Calculated properties

orthorhombic Pd2 Sb1 Sr1(100) [Pnma] (11.6 Å film) was studied in r²SCAN+SOC, where its electron work function equals 4.15 eV.

A neutral O interstitial in CrNiGe [Cmcm] (24-atom cell) was studied in GGA-PBEsol, where its maximum host-atom displacement Δr_max equals 0.367 Å.

orthorhombic As1 In2 P1 [Pmn2_1] was studied in SG4, where its theoretical energy separation between the highest filled and lowest empty states equals 0.000 eV.

The neutral point defect v_S (site 2 of 3) in trigonal Mo1 S3 Se5 W3 [P3m1] (36-atom cell, from the pure elements) was studied in r²SCAN (remark: doubtful: it includes the strain energy of another functional's geometry), where its formation energy equals 3.57 eV.

Within optPBE-vdW, ZnBi2O6 [P-31m] is found to have an average DOS within approximately ±0.2 eV of the Fermi level of 0.298 states/eV per atom.

Within LDA, Ir substituting for Mg in karrooite (MgTi2O5) [Cmcm] (1 in 6) (remark: doubtful) is found to have a M_tot per cell of 0.001 Bohr magnetons and a largest local magnetic moment (spin contribution) of 0.001 Bohr magnetons.

Within HSE, a neutral C vacancy in ScCo2NiC [P4/mmm] (30-atom cell) is found to have an average DOS within approximately ±0.4 eV of the Fermi level of 0.287 states/eV per atom.

tetragonal Al2 Ba1 Sn2(100) [I4/mmm] (9.3 Å film) was studied in TASK, where its theoretical band gap Eg equals 0.00 eV.

rhombohedral Ca4 Mg3(10-10) [R-3] (8.6 Å film) was studied in GGA-PBEsol, where its average DOS within approximately ±0.2 eV of the Fermi level equals 1.007 states/eV per atom.

A 2D sheet of orthorhombic Mg1 O2 Sn1 [Pmm2] (2 layers) was studied in HISS, where its theoretical band gap Eg equals 2.49 eV.

Within optB88-vdW, the (110) face of monoclinic ZrTe2 (zirconium(IV) telluride) [C2/m] (10.7 Å film) is found to have a theoretical band gap Eg of 0.00 eV.

Sb substituting for V in MgVO3 [Cmcm] (1 in 6) was studied in r²SCAN, where its M_tot per cell equals 4 Bohr magnetons and its largest local magnetic moment (spin contribution) equals 0.799 Bohr magnetons.

Within HSE12s, the (110) surface of TaNbNi [Fmmm] (6.3 Å film) is found to have a theoretical band gap Eg of 0.00 eV.

The (010) surface of V2Se3 [Cm] (15.5 Å film) was studied in r²SCAN, where its average DOS within approximately ±0.2 eV of the Fermi level equals 0.266 states/eV per atom, its DOS spin polarization near EF equals 99.90 % and its largest local magnetic moment (spin contribution) equals 2.190 Bohr magnetons.

rhombohedral Al1 Cu1 F6(11-20) [R-3] (9.7 Å film) was studied in SOGGA (remark: doubtful: it includes the strain energy of another functional's geometry), where its surface energy equals 0.69 J m-2.

Within r²SCAN, the neutral point defect Fe_In in hexagonal Fe1 In2 Ti6 [P-62m] (27-atom cell, from the pure elements) is found to have a formation energy of 1.45 eV.